Calculated properties

## MgIn2SeSTe2 (P1)
HSE results
remark: doubtful: it includes the strain energy of another functional's geometry
energy of mixing ΔE_mix (reference states: MgIn2Se2Te2 and MgIn2S2Te2, both in space group C2): 0.149 meV/atom